DFT results

Task: estimate the DFT (r2SCAN) result for Se substituting for Sb in Al4As3Sb in I-42m (1 in 4).
Answer: substitution energy -0.15 eV

Task: estimate the optPBE-vdW result for the (11-20) LiCeCu<sub>2</sub>P<sub>2</sub> surface in P-3m1 (5.9 Å thick film).
Answer: density of states within about 0.2 eV of the Fermi level 1.131 states/eV per atom, spin polarisation near the Fermi level 77.70 % and largest spin moment on one atom 0.869 μB

Q: What does DFT (r2SCAN) give for a neutral Si-on-Ru antisite in RuCo3Ge3Si in R3 (32-atom cell) (remark: doubtful)?
A: The net spin moment of the cell is 1.602 μB.

Task: estimate the hybrid DFT (HSE06) result for the (11-20) ZrTaCSn surface in P-3m1 (8.2 Å thick film) (remark: doubtful: it includes the strain energy of another functional's geometry).
Answer: surface energy 2.09 J/m²

Q: What does DFT (LDA) give for NbW<sub>5</sub>CN<sub>5</sub> in Pm?
A: The calculated band gap is 0.00 eV.

Task: estimate the DFT (r2SCAN) result for the (10-10) surface of Sr3AuIn3Ge2 in P-62m (19.6 Å film).
Answer: mean distance to the nearest neighbour 2.985 Å, distance between the film's outermost nuclei 18.58 Å and shortest distance between two atoms 2.785 Å

Q: What does MACE-MPA-0 (machine-learned potential) give for BaZnSe<sub>2</sub> in P4<sub>2</sub>/m?
A: The volume is 36.9 Å³ per atom.

Task: estimate the hybrid DFT (HSE06) result for the (110) surface of NbIr8 in I4/mmm (11.6 Å film).
Answer: density of states within about 0.2 eV of the Fermi level 0.802 states/eV per atom